| crystal | space group | functional | net moment [μB/atom] |
|---|---|---|---|
| O8Pt3Sn | P2/m | r²SCAN | 0.00 |
| HgIn4As5 | I-4 | r²SCAN | 0.00 |
| Au2KNaO4 | C2/m | r²SCAN | 0.00 |
| Cu3AlGeS5 | P1 | r²SCAN | 0.00 |
| La3Si8Y | P6/mmm | r²SCAN | 0.00 |
| BaSn19Sr3Zn4 | R3m | r²SCAN+rVV10 | 0.00 |
| Ge2Te5Zn3 | R3m | r²SCAN+rVV10 | 0.00 |
| Au2Si | Fm-3m | GGA-PBEsol | 0.00 |